{"compound": "Cd2Hg5Te7", "space_group": "R3m", "method": "Stillinger-Weber (force field)", "Voigt–Reuss–Hill shear modulus [GPa]": 15.89, "polycrystalline Young's modulus (Hill) [GPa]": 42.38, "elastic tensor component C11 [GPa]": 65.70, "elastic tensor component C12 [GPa]": 31.90, "elastic tensor component C13 [GPa]": 29.61, "elastic tensor component C33 [GPa]": 67.85}
{"compound": "NiCrF6", "space_group": "R-3", "method": "r²SCAN", "remark": "without LO-TO splitting", "maximum zone-center phonon frequency (no LO-TO splitting) [cm^-1]": 579}
{"compound": "F", "space_group": "Cmce", "method": "MACE-MPA-0+D3(BJ) (machine-learned potential)", "remark": "doubtful: it relaxed to a cell whose proportions differ from the given one's by over 8%; without LO-TO splitting", "maximum zone-center phonon frequency (no LO-TO splitting) [cm^-1]": 974}
{"compound": "NiSe2", "space_group": "P-3m1", "system": "+2.4% biaxial strain in (0001), no Poisson relaxation", "method": "HISS+SOC", "calculated band-gap energy [eV]": 0.00}
{"compound": "ordered Zr2.5Ti0.5Sn", "space_group": "I4/mmm", "method": "GAM", "cell volume per atom [Å^3/atom]": 21.8}
{"compound": "HfZrZnGa", "space_group": "I-4m2", "method": "HSE", "cell volume per atom [Å^3/atom]": 18.4}
{"compound": "Rb3La3S3Te2Se", "space_group": "Cm", "system": "lattice fixed to that of K3La3S3Te2Se", "method": "GGA-PBEsol", "lowest zone-centre optic mode frequency (negative when imaginary) [cm^-1]": 59.25, "ε_∞ (isotropic average)": 5.730, "isotropically averaged refractive index n(λ → ∞)": 2.394}
{"compound": "MgAg2GeTe4", "space_group": "I-42m", "method": "SCAN", "E_form [eV/atom]": -0.28}